CaCo₂Si₂N in I4/mmm, #139 by PBEsol+DMFT -> maximum dynamically screened moment of a d shell in the paramagnetic state 0.133 μ_B, largest instantaneous d-electron local moment 1.339 μ_B
(001) WCrB surface in Pnma, #62, 10.6 Å film by r²SCAN -> average nearest-neighbor distance 2.181 Å, z_max − z_min of the slab's atomic positions 9.152 Å, shortest interatomic distance 2.080 Å